Calculated properties

compound  symmetry  functional  remark  result
Sc6SbAs2Se3  C2/m, #12  r²SCAN  metallic, and in good metals electrons carry most of the heat  K/G 1.54; vl 5.52 km s⁻¹; shear-wave speed cs 3.26 km s⁻¹; mean sound speed 3.61 km s⁻¹; θ_Debye 387 K; κL,min 0.87 W m-1 K-1
CsZnInI4  P21/m  r2SCAN+rVV10  -  calculated direct gap Eg,dir with spin-orbit coupling included 2.89 eV
Sr-Mg-Au-In compound Sr2MgAu3In4  P-4m2, #115  r²SCAN  -  volumetric mass density 8.24 g/cc
calcium platinum silicide (Ca2PtSi2)  C2/m, #12  r²SCAN  -  imaginary part of the dielectric constant due to interband transitions at 0.5 eV 36; imaginary part of the dielectric constant due to interband transitions at 0.75 eV 22; imaginary part of the dielectric constant due to interband transitions at 1 eV 14; imaginary part of the dielectric constant due to interband transitions at 1.25 eV 12; imaginary part of the dielectric constant due to interband transitions at 1.5 eV 11; imaginary part of the dielectric constant due to interband transitions at 2 eV 12
Sc-Zr-Cu-Al compound ScZrCu4Al2  P4/mmm, #123  r²SCAN  -  ΔEf -0.43 eV/atom
Y5Ge3C  P63/mcm, #193  r²SCAN  -  main component Vzz of the EFG tensor at Ge 9.93 ×10²¹ V/m²; ηQ(Ge) 0.22; magnitude of e²qQ/h at the Ge site 47.1 MHz; frequency of the uppermost Ge NQR line 7.81 MHz; main component Vzz of the EFG tensor at C -1.14 ×10²¹ V/m²; ηQ(C) 0.00
strontium cobalt fluoride (SrCoF4)  Ama2, #40  r2SCAN+U  -  mh* (∥ a) 13 m0
potassium silver bromide (K4AgBr6)  P4/mnc, #128  r2SCAN+rVV10  -  main component Vzz of the EFG tensor at K -1.27 ×10²¹ V/m²; ηQ(K) 0.39; magnitude of e²qQ/h at the K site 1.86 MHz; frequency of the uppermost K NQR line 0.952 MHz; main component Vzz of the EFG tensor at Ag 5.41 ×10²¹ V/m²; ηQ(Ag) 0.00